First-principles data

GaAlBP3 (P3m1) by DFT-LDA -> hole effective mass mh* harmonically averaged over directions 0.273 m₀, G_VRH 60.77 GPa, Young's modulus E in the Hill approximation 152.7 GPa, elastic constant C11 179.2 GPa, elastic constant C12 56.17 GPa
Cl2HgMn (C2/m) by r2SCAN meta-GGA -> hole effective mass mh* harmonically averaged over directions 0.799 m₀, G_VRH 6.71 GPa, Young's modulus E in the Hill approximation 17.22 GPa, highest spin moment of any atom 4.556 μB, ν_VRH 0.283, polycrystalline P-wave velocity 2.107 km s⁻¹
Mg4N6PSb (Cm) by DFT (PBEsol) -> hole effective mass mh* harmonically averaged over directions 1.388 m₀, G_VRH 67.98 GPa, Young's modulus E in the Hill approximation 174.6 GPa, ν_VRH 0.284, polycrystalline P-wave velocity 7.715 km s⁻¹
NPSe (P3_2) by DFT (PBEsol) -> hole effective mass mh* harmonically averaged over directions 0.805 m₀, G_VRH 29.34 GPa, Young's modulus E in the Hill approximation 72.21 GPa, elastic constant C11 74.09 GPa, elastic constant C12 24.77 GPa
SeTe2Zn3 (Pmm2) by r2SCAN meta-GGA -> hole effective mass mh* harmonically averaged over directions 0.273 m₀
BeCd2HgTe4 (I-42m) by WC -> hole effective mass mh* harmonically averaged over directions 0.146 m₀
scandium tantalate (C2/m) by r2SCAN+D3(BJ)-ATM -> hole effective mass mh* harmonically averaged over directions 6.865 m₀
AsS2Y (Cm) by DFT-LDA -> hole effective mass mh* harmonically averaged over directions 0.987 m₀